| Compound | Symmetry | Case | Method | Remark | Result | measured |
|---|---|---|---|---|---|---|
| orthorhombic VTiNb<sub>2</sub>O<sub>8</sub>(100) slab | Cmmm, No. 65 | thickness t = 9.9 Å | r2SCAN+D3(BJ)-ATM | - | work function 4.74 eV | - |
| trigonal GeBi<sub>4</sub>Te<sub>7</sub> | P-3m1, No. 164 | Ru substitutional on Ge, 1/4 substitution | HSE06 | - | calculated widest gap near the Fermi level 0.907 eV; calculated gap between filled and empty levels 0.907 eV | undoped GeBi4Te7 (P-3m1): band gap 0.22 eV (0 K) |
| rhombohedral Cr<sub>2</sub>ZnBaO<sub>8</sub> | R-3, No. 148 | neutral Zn-on-Cr antisite, cell size N<sub>atoms</sub> = 36 | r2SCAN | - | net spin moment of the cell 4 μB; largest spin moment on one atom 1.020 μB | - |
| trigonal Zn<sub>5</sub>MgS<sub>3</sub>Te<sub>3</sub> | P3m1, No. 156 | neutral Zn-on-Te antisite (site 3 of 3), cell size N<sub>atoms</sub> = 36 | PBEsol | doubtful: the moment doesn't fit the electron count, so bands are partly filled on this k-mesh | net spin moment of the cell 1.878 μB; largest spin moment on one atom 0.210 μB | - |
| 1T-titanium disulfide | - | Mo substitutional on Ti, 1/9 substitution | vdW-DF2 | - | net spin moment of the cell 2.002 μB; largest spin moment on one atom 1.248 μB | - |
| face-centered cubic gold | - | - | LDA | - | density of states within about 0.4 eV of the Fermi level 0.290 states/eV per atom | - |
| tetragonal ZrYGe(100) slab | I4/mmm, No. 139 | thickness t = 8.2 Å | vdW-DF3-opt1 | doubtful: it includes the strain energy of another functional's geometry | surface energy 1.68 J/m² | - |
| trigonal TiSi<sub>2</sub>C<sub>3</sub> | P3m1, No. 156 | - | PET-MAD-S 1.6+D3(BJ) (machine-learned potential) | - | lowest optical phonon at the zone centre (negative if imaginary) 158.4 cm⁻¹ | - |